Calculations on the (110) surface of silicon(IV) oxide (SiO₂) (Cc, #9) (outermost layer O, subsurface Si, from the bulk band edges) with HSE06 yield an electron affinity of 3.20 eV. In experiments on SiO2 (phase not stated), the electron affinity is 0.9 eV.

Calculations on the (102) surface of AgAuS4 (P2/c) (ending in 2 S over AgAu, from the bulk band edges) with HSE06 yield an electron affinity of 5.05 eV.

With HSE06, we obtain for a C₃H₈Cl₅N₂NaO₂Os(100) slab (P-1, #2) (outermost layer H, subsurface H, C (out of CHN), N (out of HNClO), Cl, C, HClO (out of HNClO), H, HN (out of CHN), C, NaOs and H, from the bulk band edges) an electron affinity of 4.35 eV.

Calculations on the (101) surface of Sr4Bi2O (I4/mmm) (ending in Sr over Bi, from the bulk band edges) with HSE06 yield an electron affinity of 1.49 eV.

Calculations on the (10-11) surface of RbTbS2 (R-3m) (ending in half a plane of Rb over S, from the bulk band edges) with HSE06 (remark: 4f levels left out) yield an electron affinity of 1.71 eV.

Calculations on an orthorhombic calcium zirconium trioxide(010) slab (Pnma, #62) (outermost layer CaO, subsurface O, from the bulk band edges) with r2SCAN yield an electron affinity of 0.42 eV.

With HSE06, we obtain for an AgRuO₃(10-14) slab (R-3, #148) (outermost layer Ag, subsurface RuO, from the bulk band edges) an electron affinity of 5.34 eV.

Calculations on a HfGe₂F₈(100) slab (C2/m, #12) (outermost layer Ge, subsurface 3 F, from the bulk band edges) with HSE06 yield an electron affinity of 2.03 eV.

Calculations on an YMoN₃(110) slab (C2/c, #15) (outermost layer half a plane of N, subsurface Y, from the bulk band edges) with HSE06 yield an electron affinity of 3.31 eV.

With HSE06, we obtain for the (101) surface of scheelite-type strontium molybdate(VI) (I4₁/a, #88) (outermost layer O, subsurface O, Mo and O, from the bulk band edges) an electron affinity of 4.72 eV.

Calculations on a FePS(001) slab (P2₁/c, #14) (outermost layer P, subsurface S, from the bulk band edges) with HSE06 yield an electron affinity of 4.75 eV.

Calculations on the (001) surface of AgPtAsS2 (Cmc21) (ending in S over S and AgPt, from the bulk band edges) with HSE06 yield an electron affinity of 5.41 eV.

With HSE06, we obtain for a kotoite-type cadmium orthoborate(011) slab (outermost layer O, subsurface CdO, from the bulk band edges) an electron affinity of 3.28 eV.

Calculations on a BaCaMgF₆(10-10) slab (P-31c, #163) (outermost layer Ca (out of CaMg), subsurface 2 F, 2 F, Mg (out of CaMg) and 2 F, from the bulk band edges) with HSE06 yield an electron affinity of -0.40 eV.

With r2SCAN+rVV10, we obtain for an ordered In₀.₇₅Al₀.₂₅Sb(101) slab (I-42m, #121) (outermost layer Sb, subsurface In, from the bulk band edges) an electron affinity of 4.09 eV.

With HSE06, we obtain for a hexagonal perovskite Ba₃MgRu₂O₉(10-10) slab (outermost layer Ba₂O₂ (out of Ba₂Ru₂O₂), subsurface 2 O, 2 Ru (out of Ba₂Ru₂O₂) and 4 O, from the bulk band edges) an electron affinity of 1.67 eV.